Simulation summary

compound, symmetry, system, functional, remark, result
TiNbC2, R-3m, "N_C center, 1 in 14", WC, doubtful: it includes the strain energy of another functional's geometry, substitution energy -1.97 eV
BaLiTeF, P4/nmm, "(100) facet, 6.7 Å film", GGA-PBEsol, -, γ_surf 0.62 J/m2
δ-MoN, P63mc, -, LDA, -, mean density of states in a window of roughly ±0.4 eV centred on E_F 0.390 states/eV per atom
Al2AsSb, P3m1, "(11-20) facet, 4.2 Å film", GGA-PBEsol, doubtful: it includes the strain energy of another functional's geometry, γ_surf 0.57 J/m2
GaAlP2, R3m, "Al_P^0 center (next to 1 Al and 3 Ga), 28-atom cell, from the pure elements", PET-OMat-S (machine-learned potential), -, E_f 3.19 eV
GeSi9, Cm, -, PET-MAD-S 1.6 (machine-learned potential), -, isotropic shear modulus μ (Hill approximation) 54.52 GPa; Young's modulus E in the Hill approximation 134.9 GPa; Hill-averaged Poisson ratio 0.237; empirical Vickers hardness estimate 8.232 GPa
Li3Al2GaO6, C2/m, "v_Li^0 center (site 1 of 2), 48-atom cell, from the pure elements", r²SCAN, -, E_f 5.36 eV
Cd2HgF6, Immm, -, GGA-PBEsol, -, length of lattice vector a 3.848 Å; b lattice parameter 5.451 Å; c-axis lattice parameter 11.54 Å; density 7.397 g/cm³; ⟨d_NN⟩ 2.341 Å; separation of the closest pair of atoms 2.334 Å
ε-Ti2N, P4_2/mnm, "(001) facet, 4.5 Å film", GGA-PBEsol, -, ⟨d_NN⟩ 1.955 Å; slab thickness between the outermost nuclei 3.059 Å; separation of the closest pair of atoms 1.905 Å
Ga2Al2SiO8, C2/m, "neutral Al vacancy, 26-atom cell", PBE+D3, -, net spin magnetic moment per cell 3 μB; largest atomic spin magnetic moment 0.396 μB
Zn6S5Se, P3m1, -, HSE06@PBE, -, calculated max. energy gap near E_F 2.504 eV; calculated E_LUMO − E_HOMO 2.504 eV
TiVSi4, P2_1/m, "Zn_Si center (site 3 of 4), 6.25% Zn", r²SCAN, -, mean density of states in a window of roughly ±0.4 eV centred on E_F 0.347 states/eV per atom
Ga2Al2NAs2P, Cm, -, GGA-PBE, -, volume 19.1 Å³ per atom
antiferrodistortive SrTiO3, -, "(100) facet, 10.9 Å film", LDA, -, ⟨d_NN⟩ 1.970 Å; slab thickness between the outermost nuclei 10.13 Å; separation of the closest pair of atoms 1.746 Å
YPtCd, -, "(110)-oriented film, about 8 Å thick, with Hg for the outermost Cd", GGA-PBEsol, -, ⟨d_NN⟩ 2.831 Å; vertical distance between the top and bottom atoms 5.535 Å; nearest-neighbor distance between a substituted site and the rest of the film 2.969 Å
GeSiO4, Cmmm, "(010) facet, 12.4 Å film", PBEsol+D3(BJ), -, electron affinity 5.91 eV